Task: estimate the PBEsol+DMFT result for La₂RuSi (R3m, no. 160).
Answer: largest persistent d-electron local moment in the paramagnet 0.099 μB, largest equal-time local magnetic moment of any d shell 1.479 μB and quasiparticle mass enhancement factor m*/mb 1.040